Computed values

- SrHF (space group F-43m), +0.75% biaxial strain in the (001) plane: HSE06@PBE theoretical smallest direct gap 5.940 eV
- Al5 Pt1 Ti2 (space group P2): PET-OMat-S (machine-learned potential) volume 16 Å³/atom
- HfMo2N3 (space group C2/m), C2/m order with 33% unlike pairs: SCAN (remark: doubtful: it includes the strain energy of another functional's geometry) formation energy -0.9 eV/atom
- Ba1 Ir6 Si4 Zr1 (space group P6/mmm): MACE-MPA-0 (machine-learned potential) formation energy -0.6 eV/atom
- AlTaO4 (space group I-4m2): PBEsol static dielectric constant 16
- Rb6BiAs (space group P4/mmm): PBE volume 44 Å³/atom
- Mn2FeCo (space group P4/mmm): MEAM (force field) shear modulus (Hill average) 53.58 GPa, Young's modulus (Hill average) 145.2 GPa, elastic constant C11 188.2 GPa, elastic constant C12 160.7 GPa, elastic constant C13 144.6 GPa, elastic constant C33 222.7 GPa
- Ge1 Sb2 Se4, sheet: PBE (remark: doubtful) ionization energy 5.6 eV